Calculated properties

According to r²SCAN, neutral Vac_La in CaLa2Zn (P4/mmm, #123) (32-atom simulation cell) has a D(E) averaged from about 0.4 eV below to about 0.4 eV above EF of 1.095 states/eV per atom. At the HSE level, H_O in Bi2O2Te (bismuth oxytelluride) (I4/mmm, #139) (x_H = 25%) (remark: doubtful: the average over energy may be far from the value at the Fermi level itself, and can even change the other way) shows a D(E) averaged from about 0.4 eV below to about 0.4 eV above EF of 0.298 states/eV per atom. At the vdW-DF-C09 level, Ag3Cu2IrNi (Cm, #8) shows a D(E) averaged from about 0.4 eV below to about 0.4 eV above EF of 0.794 states/eV per atom. According to GGA-PBEsol, a neutral Pd-on-Ru antisite in RuPt4Pd3 (I4/mmm) (32-atom cell) has a D(E) averaged from about 0.4 eV below to about 0.4 eV above EF of 1.461 states/eV per atom. At the r2SCAN-L level, Mo_Fe (site 4 of 4) in Co2Fe9Mn (P4/mmm, #123) (1/18 substitution) (remark: doubtful) shows a D(E) averaged from about 0.4 eV below to about 0.4 eV above EF of 0.686 states/eV per atom, a spin polarization around the Fermi energy of 12.33 %, a total magnetization of the cell of 49.58 μB and a highest spin magnetic moment among all atomic sites of 2.628 μB. At the AM05 level, Co_In in InPd3 (Pm-3m, #221) (1/8 substitution) (remark: doubtful: a missing or small moment may come from starting with too little spin, or none) shows a D(E) averaged from about 0.4 eV below to about 0.4 eV above EF of 0.944 states/eV per atom. At the GGA-PBEsol level, Pd_Pt (next to 3 Al and 6 Hf) in AlHfPt (P-62m, #189) (1/9 substitution) shows a D(E) averaged from about 0.4 eV below to about 0.4 eV above EF of 0.361 states/eV per atom. According to r2SCAN+SOC, CMgY3 (Pm-3m, #221) has a D(E) averaged from about 0.4 eV below to about 0.4 eV above EF of 0.912 states/eV per atom. According to r2SCAN+D3(BJ), CPtSc3 (Imma, #74) has a D(E) averaged from about 0.4 eV below to about 0.4 eV above EF of 0.783 states/eV per atom. According to r2SCAN+rVV10, Zn substituting for Cu in Cu2GeS2Se (Imm2) (1 in 10) has a D(E) averaged from about 0.4 eV below to about 0.4 eV above EF of 0.105 states/eV per atom. According to HSE12s, Ag2Cu (P-3m1, #164) has a D(E) averaged from about 0.4 eV below to about 0.4 eV above EF of 0.227 states/eV per atom. At the HSE level, Mo5Si3 (pentamolybdenum trisilicide) (C2/c, #15) shows a D(E) averaged from about 0.4 eV below to about 0.4 eV above EF of 0.464 states/eV per atom. At the r2SCAN+SOC level, Pt_Ag (site 1 of 2) in Ag2AuSn (I-4m2, #119) (1/16 substitution) shows a D(E) averaged from about 0.4 eV below to about 0.4 eV above EF of 0.227 states/eV per atom. At the HSE level, W_Ti (site 3 of 3) in PtSi4Ti3 (Pm, #6) (1/12 substitution) shows a D(E) averaged from about 0.4 eV below to about 0.4 eV above EF of 0.395 states/eV per atom. At the SCAN+rVV10 level, Hf3S4Se4Ta (Cm, #8) shows a D(E) averaged from about 0.4 eV below to about 0.4 eV above EF of 0.265 states/eV per atom. According to GGA-PBEsol, neutral Mo_Co (site 3 of 4) in Co12MoNb2Ta (I4mm, #107) (32-atom simulation cell) has a D(E) averaged from about 0.4 eV below to about 0.4 eV above EF of 0.971 states/eV per atom. According to HSE, Sb_Ge (9-fold site) in CoGeW (P31m, #157) (1/9 substitution) (remark: doubtful: the cell isn't fully relaxed) has a D(E) averaged from about 0.4 eV below to about 0.4 eV above EF of 0.442 states/eV per atom, a spin polarization around the Fermi energy of -23.20 %, a total magnetization of the cell of 13.48 μB and a highest spin magnetic moment among all atomic sites of 1.649 μB. According to optB88-vdW, Sc3RuGa2Al3 (P31m) has a D(E) averaged from about 0.4 eV below to about 0.4 eV above EF of 0.558 states/eV per atom. At the MS-PBEl level, Ge2Nb2Ti (P4/mbm, #127) shows a D(E) averaged from about 0.4 eV below to about 0.4 eV above EF of 0.390 states/eV per atom. At the GGA-PBEsol level, Ge substituting for Si (next to 6 Fe, 1 Mn and 6 Si) in MnFe3Si4 (R3) (1 in 16) shows a D(E) averaged from about 0.4 eV below to about 0.4 eV above EF of 0.874 states/eV per atom, a spin polarization around the Fermi energy of -7.99 %, a total magnetization of the cell of 3.548 μB and a highest spin magnetic moment among all atomic sites of 0.531 μB. At the HSE level, a neutral Ti vacancy in TiMo5PtAl (Pmm2) (32-atom cell) (remark: doubtful: the average over energy may be far from the value at the Fermi level itself, and can even change the other way) shows a D(E) averaged from about 0.4 eV below to about 0.4 eV above EF of 0.660 states/eV per atom. At the HISS level, neutral Sr_La in As2Cu2LaSr (P-3m1, #164) (24-atom simulation cell) shows a D(E) averaged from about 0.4 eV below to about 0.4 eV above EF of 0.258 states/eV per atom. At the r²SCAN level, In_Si (8-fold site) in Fe5Si3U (P4/mmm, #123) (1/12 substitution) (remark: doubtful) shows a D(E) averaged from about 0.4 eV below to about 0.4 eV above EF of 0.738 states/eV per atom, a spin polarization around the Fermi energy of -22.78 %, a total magnetization of the cell of 18.83 μB and a highest spin magnetic moment among all atomic sites of 2.644 μB. At the rVV10 level, Pt_Sn in S2Se2SnZr (C2/m, #12) (1/6 substitution) shows a D(E) averaged from about 0.4 eV below to about 0.4 eV above EF of 0.250 states/eV per atom.